DFT results

Crystal  Space group  Theory  Remark  Energy of mixing ΔE_mix (reference states: CsPbBr3 and CsPbI3, both in space group Pm-3m) [meV per atom]
CsPbI2Br perovskite  P4/mmm  PET-OMAD-S+D3(BJ) (machine-learned potential)  doubtful: the cell and its end members may not have kept one structure  0.521